Calculated properties

- cyclo[CCHCHCHCHCHCHCH] adsorbed on Al/Cu-terminated η2-CuAl(001) (axes b < c < a): rev-vdW-DF2 shortest bond from adsorbate C to surface Al 2.01 Å, longest C-C bond length within the adsorbate 1.44 Å
- adsorbed cyclo[C(CH₃)CH₂CH₂CH₂CH] on Al-terminated ZrAl₃(110) in the D0₂₃ structure: rev-vdW-DF2 shortest bond from adsorbate C to surface Al 2.02 Å, longest C-C bond length within the adsorbate 1.56 Å